Simulation summary

Compound & Functional & Final-state energy relative to the initial state of the hop [eV] & Migration energy [eV] \\
\hline
O hopping along Si³⁺-CH2(for O)-Si⁴⁺ at a Si(001)/SiO2 interface, model A (across 12: Si-O-Si 140°) & PET-MAD (a learned potential) & 0.00354 & 3.00 \\